Calculated properties

When trigonal Al2 As3 Ga1 (P$\bar{3}$m1, trigonal) is calculated with DFT-PBE, the theoretical density is 5.071 g/cm3, the mean NN distance is 2.661 Å, the cell parameter a is 3.774 Å, the c-axis lattice parameter is 18.50 Å and the average distance from the As site to its 6 nearest neighbors is 2.669 Å.
When monoclinic Ge3 Ni3 Pd1 Si1 (Pm, monoclinic) (+2.4% uniaxial strain along [100]) is calculated with DFT (LDA) (remark: doubtful), the E$_{strained}$ − E$_{unstrained}$ is 3.792 meV per atom.
When orthorhombic In2 N7 Sc5 (Immm, orthorhombic) (-0.8% uniaxial strain along [100]) is calculated with PET-OMAD-S (machine-learned potential), the V/N is 11.5 Å^3/atom.
We ran optB88-vdW on orthorhombic Ge3 Si2 Sn1 (Imm2, orthorhombic) and found that its bulk modulus B is 60 GPa.
When tetragonal Hf2 O8 Si1 Sn1 (I$\bar{4}$m2, tetragonal) (+3% biaxial strain in the (001) plane) is calculated with DFT-PBE, the wavenumber of the lowest-lying optical phonon at the Brillouin zone centre (negative if imaginary) is 69.14 cm^-1, the one-third of the trace of the high-frequency dielectric tensor is 4.311, the orientationally averaged refractive index in the long-wavelength limit is 2.076 and the birefringence (n$_{e}$ − n$_{o}$) is 0.153.
We ran PET-OMat-S (machine-learned potential) on monoclinic C1 N2 Nb1 W2 (Pm, monoclinic) and found that its V/N is 11.3 Å^3/atom.
We ran DFT-PBEsol on InGa3AlP5 (R3m) (+2.25% biaxial strain in the (0001) plane, other dimensions held) (remark: doubtful) and found that its total (electronic + ionic) dielectric constant is 13.2.
In experiments on SiC (α, P63mc), the electron mass is 0.6 m_e (averaged effective mass). When 2H-SiC (P63mc) is calculated with rev-vdW-DF2, the electron effective mass is 0.35 m_e.
When trigonal Li2 N2 Zr1 (P$\bar{3}$m1, trigonal) is calculated with DFT (LDA), the calculated lowest direct bandgap is 2.343 eV.
We ran SevenNet-0 (machine-learned potential) on cubic Ag1 Au2 Bi1 (F$\bar{4}$3m, cubic) (remark: without LO-TO splitting) and found that its highest-frequency Γ mode without LO–TO splitting is 81 cm^-1.
When orthorhombic S8 Ta3 W1 (Imm2, orthorhombic) (+1.2% biaxial strain in the (010) plane) is calculated with PBE+D3(BJ), the longest S–neighbour distance in the first coordination sphere is 2.477 Å and the ε$_{⊥}$ (normal to the (010) plane) is -0.371 %.
When trigonal Al2 As2 Bi1 Ga1 (P3m1, trigonal) is calculated with DFT-PBEsol (remark: without LO-TO splitting), the highest-frequency Γ mode without LO–TO splitting is 356 cm^-1.
We ran DFT-PBEsol on orthorhombic Al1 As1 B1 Sb1 (Pmc2$_{1}$, orthorhombic) (Pm order with 67% unlike pairs) and found that its V/N is 20.3 Å^3/atom.
We ran HSE06@PBE on Zn2SnGeO6 (R3) and found that its calculated band-gap energy is 3.34 eV.
We ran DFT-PBEsol on trigonal ordered Al$_{0.5}$Ga$_{0.5}$As (P$\bar{3}$m1, trigonal) (remark: doubtful: it includes the strain energy of another functional's geometry) and found that its formation energy per atom is 0.05 eV per atom.
We ran PBEsol0 on hexagonal Bi1 Na6 P1 (P$\bar{6}$m2, hexagonal) (+1.5% biaxial strain in the (0001) plane) and found that its calculated lowest direct bandgap is 0.957 eV.